Computed values

Si(100)-(2×1):Cl with Cl–Si–Si–Cl dimers, Ta atom (in F5Ta; bonded to 5 F, and to Cl of the surface) of reacted TaF5 (turned into ClF5Ta (with Cl from the slab, on Si)), at a coverage of 0.85/nm²
functional: r2SCAN ΔSCF on r2SCAN+rVV10 geometries
remark: not checked against measurements; other products may be lower; less sure, as electrons probably drifted into a level that the hole pulls down; less sure for a transition metal in a compound
Ta 4f7/2 XPS peak shift in binding energy, referenced to Ta with 5 bonded F neighbours in TaF₅ vapour: -2.44 eV
final-state contribution to the Ta 4f7/2 core-level shift relative to Ta bonded to 5 F in gas-phase TaF₅: -2.01 eV